- 3C-silicon carbide (space group F-43m), Pt on the Si site, 3C, q = 0, S = 1, approx. Cs point group: HSE06 hybrid DFT (remark: the ground state is unsure) total spin-up minus spin-down population of the C atoms 1.09 electrons, total spin-up minus spin-down population of the Pt atoms 0.60 electrons, total spin-up minus spin-down population of the Si atoms 0.31 electrons